Calculated properties

AgCuS2SiTe2Zn [C2, no. 5] by HSE => enthalpy of mixing ΔH_mix from the Fmm2 end members Cu2ZnSiS2Te2 and Ag2ZnSiS2Te2 5.406 meV/atom